DFT results

With DFT-PBEsol, we obtain for Ge₃Lu₄O₁₄Si (R3̄m) a bulk modulus of 221 GPa. Calculations on CuGa₅Sc₃ (P6̄2m) with DFT-HSE06 yield a theoretical band gap of 0.00 eV.